Calculated properties

Formula; Space group; Case; Theory; Remark; Result
Y8Te3; No. 12; +2% biaxial strain in the (100) plane, other dimensions held; PET-OMAD-S (machine-learned potential); -; "strain energy per atom 8.538 meV atom⁻¹; average in-plane stress (tensile positive) 2.285 GPa"
InAl5P3Sb3; No. 156; +1.6% biaxial strain in the (0001) plane; LDA; -; density of electronic states g(E) within roughly 0.4 eV on either side of the Fermi level 0.055 states/eV per atom
Na2CdGeS4; I-42m; -; HSE06; -; computed E_gap 2.73 eV
carbon ditelluride; No. 136; -; HSE06+D3; doubtful: two programs disagree under rVV10; "mean NN distance 1.896 Å; lattice parameter c 4.843 Å; d_avg (Te site to first-shell neighbours) 1.896 Å"
Sn4S3Se; No. 38; -; r²SCAN+rVV10; -; cell volume per atom 24.6 Å3/atom
WV2C; Cmcm; -; r2SCAN; -; "unit-cell edge length a 3.024 Å; lattice parameter b 8.668 Å; lattice parameter c 6.900 Å; calculated density 10.93 g/cm³; mean NN distance 2.209 Å; smallest first-neighbour distance of vanadium 2.155 Å"
BaSrTiRuO6; F-43m; +1.5% uniaxial strain along [111]; r2SCAN; -; net spin moment 0.20 μ_B/atom
brownmillerite Sr2In2O5; No. 46; -; MN12-SX; -; computed E_gap 1.69 eV
Ir2NiCu5; No. 12; -; PBEsol; -; avg. NN distance at the Ir site (14 neighbors) 2.690 Å
Ti2Co5NiAl4; No. 139; +1.5% uniaxial strain along [001]; HISS; doubtful: the cells may differ in a second way, such as a distortion that only some of them made, so their differences needn't come from the stated change; "density of electronic states g(E) within roughly 0.4 eV on either side of the Fermi level 0.341 states/eV per atom; strain energy per atom -10.17 meV atom⁻¹; uniaxial normal stress (compression negative) -4.024 GPa"
Ga2Al2As3Sb; No. 160; on the lattice of Ga2Al2P3Sb; PBEsol; -; "isotropic shear modulus μ (Hill approximation) 36.92 GPa; VRH Young's modulus 97.79 GPa; c11 149.7 GPa; c12 66.97 GPa; c13 59.47 GPa"
Ti2FeNi9; No. 123; -; MACE-MPA-0 (machine-learned potential); -; lowest zone-centre optic mode frequency (negative when imaginary) 110.4 cm⁻¹
americium oxybromide; -; two-dimensional crystal; TM; doubtful; WF 5.15 eV
SrCa3Au4; No. 156; -; PET-OMat-S (machine-learned potential); without LO-TO splitting; highest phonon wavenumber at q = 0 (without LO–TO splitting) 205 cm⁻¹
Sr8Ir4Fe3Co; No. 160; -; rVV10; -; "density of electronic states g(E) within roughly 0.4 eV on either side of the Fermi level 0.857 states/eV per atom; spin polarisation near the Fermi level -22.80 %; highest spin magnetic moment among all atomic sites 2.129 Bohr magnetons"
KAg2PCl6; No. 146; +3% biaxial strain in the (0001) plane, other dimensions held; vdW-DF2; -; computed E_gap 2.27 eV